We ran PBE on orthorhombic Ni₇Ta₇B₂P₅ (space group Amm2, orthorhombic) (compare: mixture) and found that its volume in PBE is 12.49 Å³ per atom and its formation energy in PBE is -0.711 eV per atom. When orthorhombic Yb-Ni-Cu compound Yb₂NiCu (space group Amm2, orthorhombic) is calculated with r2SCAN+U, the energy of the trivalent state above the divalent one is 0.11 eV per ion and the shrinkage in volume from the divalent to the trivalent state is 10.3 %. When cubic Mn-Al compound Mn₄Al (space group P2₁3, cubic) is calculated with r2SCAN, the volume is 14 Å³ per atom. When hexagonal Gd-Pt-Sn compound GdPt₂Sn (space group P6₃/mmc, hexagonal) is calculated with r2SCAN, the bulk modulus is 137 GPa. When rhombohedral KSi₂O₄Br (space group R3̄m, rhombohedral) is calculated with r2SCAN+rVV10, the bulk modulus is 39 GPa. We ran r2SCAN+rVV10 on orthorhombic hafnium tantalum selenide (HfTa₅Se₃) (space group Pmmn, orthorhombic) and found that its energy of formation is -0.7 eV per atom. We ran r2SCAN on monoclinic TcO₅S (space group C2/c, monoclinic) and found that its largest atomic moment is 1.28 μB and its magnetisation is 0.00 T. We ran PBE on rhombohedral manganese cobalt antimonide (Mn₂Co₃Sb₂) (space group R3m, rhombohedral) and found that its largest atomic moment is 3.40 μB, its magnetisation is 1.02 T, its size of the spin polarisation at Fermi level is 100 % and its lead of parallel spins over the best other order is 84 meV per magnetic atom. When Co1.5MnSb (alloy, L2_1/C1_b) is measured, the saturation moment per atom is 1.4 μB. When tetragonal Mg₄Sm₅N₇S₄ (space group P4/mmm, tetragonal) is calculated with r2SCAN+rVV10, the shear modulus is 44 GPa and the Young's modulus is 113 GPa. When monoclinic cesium manganese oxide (Cs₃Mn₅O₁₂) (space group Pm, monoclinic) is calculated with r2SCAN+U, the energy of formation is -1.8 eV per atom. We ran r2SCAN on Rb4CO2(C2O4)2 (space group P2/m) and found that its net moment is 0.0 μB per atom. When RbLiS (space group P4/nmm) is calculated with r2SCAN+rVV10, the net moment is 0.0 μB per atom. When BaC2O4·H2O (space group C2/m) is calculated with r2SCAN+rVV10, the net moment is 0.0 μB per atom. When orthorhombic HfScBr₄F₂ (space group Cmmm, orthorhombic) is calculated with r2SCAN+rVV10, the density is 4.90 g/cm³, the energy above competing phases is 31 meV/atom and the cohesive energy is 4.81 eV/atom. We ran r2SCAN on cubic cobalt sulfide (Co₅S₄) (space group P4̄3m, cubic) and found that its net moment is 0.8 μB per atom. We ran PBE on PtGeS (space group Pca21) and found that its net moment is 0.0 μB per atom.